{"compound": "Ta₂Se₃", "space_group": "P2₁/m, no. 11", "method": "r2SCAN+rVV10", "elongation of the equilibrium crystal shape": 1.03, "flatness of the equilibrium crystal shape": 2.46, "percentage area of the main crystallographic form in the equilibrium habit [%]": 55, "area-averaged γ of the equilibrium crystal shape (ECS) [J/m²]": 0.56, "E_form (5 nm NP) [eV atom⁻¹]": -0.758, "particle sphericity from the Wulff construction": 0.75}